[PET-MAD-S 1.6 (machine-learned potential)] orthorhombic GaAl2P2As [Imm2, no. 44]: average volume per atom = 21 Å³ per atom
[DFT (PBE)] monoclinic Zn6S5Te [Cm, no. 8], -2% axial strain in the [100] direction: electron effective mass = 0.15 m₀